Computed values

Within r2SCAN+rVV10, MgHgSe2 [P3m1] (temperature: 300 K) is found to have a median speed (heat carriers along the worst direction) of 1.3 km/s and a median lifetime (heat carriers along the worst direction) of 41 ps.